With r2SCAN+rVV10, we obtain for a 180° ferroelectric domain wall lying in the (11-20) plane of wurtzite BN ({11-20} inversion domain boundary, biaxially strained by +2% in the plane normal to [0001]) (remark: this method missed its lab check) a dilation across the domain wall of 3 pm.

With r2SCAN+rVV10, we obtain for the 180° domain wall on (11-20) in wurtzite ZnS (the armchair inversion boundary, at -4% biaxial strain across the polar axis) (remark: this method missed its lab check) a dilation across the domain wall of 10 pm.

Calculations on a 180° ferroelectric domain wall lying in the (10-10) plane of wurtzite AlP (IDB*, zigzag orientation, biaxial strain ε = -3% in the plane normal to [0001]) with r2SCAN+rVV10 (remark: this method missed its lab check) yield a dilation across the domain wall of 5 pm.

Calculations on a 180° ferroelectric domain wall lying in the (11-20) plane of wurtzite LiI ({11-20} inversion domain boundary, biaxially strained by +3% in the plane normal to [0001]) with r2SCAN+rVV10 (remark: this method missed its lab check) yield a dilation across the domain wall of 7 pm.